DFT results

LAK ΔSCF on r²SCAN geometries predicts that a Zn atom (with a share of the trapped electrons; neighbours O at 1.93 and 1.96 Å; nearest metal In at 2.60 Å; 1.67 Å from the defect) at an O vacancy (charge 0; the missing O was bonded to 1 In, 1 Ga and 1 Zn; nearest metals Zn at 1.7 Å, In at 1.7 Å, Ga at 2.8 Å, In at 3.1 Å and Ga at 3.3 Å) in a-InGaZnO4 (low density, 5.24 g/cc) (remark: not checked against measurements; a learned potential made the glass) has a zinc 2p core-level binding energy minus its mean value in the film without defects of 0.19 eV.